DFT results

[optB88-vdW] AuIn2 (Fm-3m) (remark: doubtful): density of states within about 0.4 eV of the Fermi level = 0.315 states/eV per atom
[LDA] S2Se2SnTi (P2/m), free-standing 2D crystal, 2 monolayers: cleavage energy = 0.2 J/m2